First-principles data

Li2RaSiS4 (space group No. 121) by HSE06 -> calculated minimum vertical gap between the valence and conduction bands 3.83 eV, calculated band gap with SOC 3.83 eV, calculated smallest same-k valence-to-conduction gap with SOC 3.83 eV
C10H16Cl4N6Pd (space group No. 2) by r2SCAN+rVV10 -> m_e* (DOS) 7.9 m_0, conduction-band effective DOS at 300 K 5.6e+20 per cm³, splitting between the lowest and second-lowest conduction bands 1.43 eV, valence-band hole effective mass 5.3 m_0, m*_DOS,h 6.5 m_0, effective density of states in the valence band at 300 K 4.2e+20 per cm³